{"formula": "(CH3)3CNH2* dissociation to CH3C(CH2)(CH3)NH2* + H* on CH2CHCH2/Ru(0001) with 2.9 CH2CHCH2 species/nm²", "case": "1.02 nm² surface supercell", "xc": "rev-vdW-DF2", "remark": "this method missed its lab check on clean surfaces' barriers; any barrier to entering the layer is left out", "transition-state level on the energy profile, with the gas-phase reactant as zero [eV]": -0.29}
{"formula": "reaction Ir(MeCp)(chd)* → Ir(cyclo[C(CH2)CHCHCHCH])(chd)* + H* on Ir(211) precovered with 7.7 CO per nm²", "case": "1.82 nm² cell, chd: 1,3-cyclohexadiene", "xc": "optB88-vdW//rev-vdW-DF2", "remark": "the same calculation in rev-vdW-DF2 missed its lab check on clean surfaces' barriers; any barrier to entering the layer is left out", "transition-state level on the energy profile, with the gas-phase reactant as zero [eV]": -0.99}
{"formula": "the reaction CH3CH(CH3)OH* → CH3CH(CH2)OH* + H* on Mo(110) precovered with 1.7 PhEt per nm²", "case": "1.75 nm² cell, PhEt: ethylbenzene", "xc": "optB88-vdW//rev-vdW-DF2", "remark": "the same calculation in rev-vdW-DF2 missed its lab check on clean surfaces' barriers; the search may have missed a lower arrangement of the layer; any barrier to entering the layer is left out", "transition-state level on the energy profile, with the gas-phase reactant as zero [eV]": -0.09}